DFT results

K3BAs2 (C2/c) | r2SCAN+rVV10 shifted to the HSE06 gap | refractive index at 589 nm (along b) 2.08 | refractive index at 589 nm (at 50° from c) 2.08 | refractive index at 589 nm (at 28° from a) 3.24
CaScPd2Ga2 (P-3m1) | r2SCAN | permittivity at 633 nm (ε1) 0.54 | permittivity at 633 nm (ε2) 11